First-principles data

crystal & space group & case & functional & remark & result \\
\hline
V2Te3 & R-3, #148 & biaxial ε∥ = +1%, (0001) plane & PET-OMat-S (machine-learned potential) & - & strain energy 1.131 meV/atom; average in-plane stress (σxx + σyy)/2 (tensile > 0) 0.725 GPa \\
Sc5AlN6 & C2/m, #12 & biaxial ε∥ = -0.5%, (001) plane & PET-OMat-S (machine-learned potential) & - & strain energy 0.742 meV/atom; average in-plane stress (σxx + σyy)/2 (tensile > 0) -2.132 GPa \\
In6PAs2Sb3 & Cm, #8 & biaxial ε∥ = -1%, (100) plane & MACE-MPA-0 (machine-learned potential) & - & strain energy 1.283 meV/atom; average in-plane stress (σxx + σyy)/2 (tensile > 0) -0.793 GPa \\
GeSi2 & P-3m1, #164 & ε_[1-100] = -2.4%, uniaxial & Tersoff (force field) & - & strain energy 5.402 meV/atom; σ_uniaxial (tensile > 0) -3.425 GPa \\
MgZnSc4O8 & F-43m, #216 & ε_[001] = +2.4%, uniaxial & SevenNet-l3i5 (machine-learned potential) & - & strain energy 3.053 meV/atom; σ_uniaxial (tensile > 0) 3.397 GPa \\
WCr3N4 & P-6m2 & -2.4% biaxial strain in the (11-20) plane & SevenNet-0 (machine-learned potential) & - & strain energy 13.67 meV/atom; average in-plane stress (σxx + σyy)/2 (tensile > 0) -9.673 GPa \\
rock-salt TiN & Fm-3m & +1.6% biaxial strain in the (111) plane & PET-MAD-S 1.6 (machine-learned potential) & - & strain energy 6.459 meV/atom; average in-plane stress (σxx + σyy)/2 (tensile > 0) 6.717 GPa \\
wurtzite GaAs & - & biaxial ε∥ = +1.5%, (0001) plane & PBEsol+D3 & - & strain energy 5.229 meV/atom; average in-plane stress (σxx + σyy)/2 (tensile > 0) 2.422 GPa \\
AlN & P63/mmc, #194 & ε_[11-20] = +0.75%, uniaxial & PET-MAD-S 1.6 (machine-learned potential) & - & strain energy 0.809 meV/atom; σ_uniaxial (tensile > 0) 4.015 GPa \\
Ti3MoSi4 & Pm, #6 & ε_[010] = +3%, uniaxial & PET-MAD-S 1.6 (machine-learned potential) & - & strain energy 6.377 meV/atom; σ_uniaxial (tensile > 0) 4.695 GPa \\
Sn2GeSiO8 & Cmm2, #35 & [001] axis strained by -4.5%, remaining dimensions unchanged & SevenNet-0 (machine-learned potential) & - & strain energy 33.01 meV/atom; σ_uniaxial (tensile > 0) -23.34 GPa \\
Pb2Sn4SSe5 & Cm & -1.5% uniaxial strain along [001] & DFT-r2SCAN & doubtful: the cell's symmetry or starting geometry may have kept it from a lower structure & strain energy 0.763 meV/atom; σ_uniaxial (tensile > 0) -0.416 GPa \\